DFT results

Formula	Symmetry	Functional	Remark	Result
tetragonal Zn$_2$LaTaN$_4$	I-4m2, no. 119	PET-OMat-S (machine-learned potential)	without LO-TO splitting	highest optical phonon frequency at Γ 623 1/cm
tetragonal Cs$_6$CdZnBr$_{10}$	I-42m, no. 121	PBE+D3	-	m$_e$* 0.46 m_e